First-principles data

| Crystal | Symmetry | Functional | Magnitude of the exchange splitting of the conduction band edge [eV] | Energy separation to the next conduction band at the CBM [eV] | Minimum splitting between the top two valence bands near the VBM [eV] | Effective hole mass mh* along the direction of smallest mass [m₀] | Highest hole effective mass in any crystal direction [m₀] | Depth of the highest opposite-spin valence state below the valence band maximum [eV] |
|---|---|---|---|---|---|---|---|---|
| As4O6 | #227 | a calculation of effective masses (r²SCAN on HSE06's structure, without spin-orbit coupling) | 0.00 | 0.00 | 0.00 | 14.46 | 14.46 | 0.00 |
| Sr3P2O2S6 | P-3 | a calculation of effective masses (r²SCAN on HSE06's structure, without spin-orbit coupling) | 0.00 | 1.05 | 0.06 | 1.53 | 4.88 | 0.00 |